compound, system, functional, remark, energy of the molecule beside the bond before it reacts (relative to the free gas and the empty glass) [eV]
a-Hf2Si2O5N2, "reaction Si-O + HBr → Si-Br + H-O of one molecule with one Si-O bond, at one 1.6 Å bond picked for a low transition state and for a low product, with the attacked Si bonded to 3 O and 1 N, and the leaving O to 1 Si and 1 Hf at an angle of 137° to the bond", PBE0-D3(BJ) on r²SCAN+rVV10 geometries, not checked against measurements; a learned potential made the glass; other bonds change too; the search is unsure in glasses with a metal, 0.34
hydrogenated amorphous silicon (a-Si:H) containing 10% hydrogen (H12Si108 supercell), "reaction Si-H + HBr → Si-Br + H2 of one molecule with one Si-H bond, d(Si–H) = 1.49 Å, site selected for a low-lying TS, Si attacked (Si–H 1.49 Å, Si–Si 2.37, 2.42, 2.48 Å), H leaving (bonded to 1 Si)", rev-vdW-DF2 on r²SCAN+rVV10 geometries, not checked against measurements; a learned potential made the glass; some cells of the glass have a lower form, -0.16
a-InGaZnO4, "reaction Ga-O + H2O → Ga-OH + H-O of one molecule with one Ga-O bond, representative 1.87 Å Ga–O bond, attacked Ga with 5 O neighbours, leaving O with 1 Ga, 2 Zn, 1 In at 103°, 106°, 131° to the bond", rev-vdW-DF2 on r²SCAN+rVV10 geometries, not checked against measurements; a learned potential made the glass; other bonds change too; the search is unsure in glasses with a metal, -0.01